Simulation summary

crystal & symmetry & theory & total magnetic moment per atom [μ_B/atom] \\
\hline
rhombohedral LaTlSe$_2$ & #166 & r2SCAN+rVV10 & 0.00 \\
tetragonal Al$_3$PtBa & #107 & r²SCAN & 0.00 \\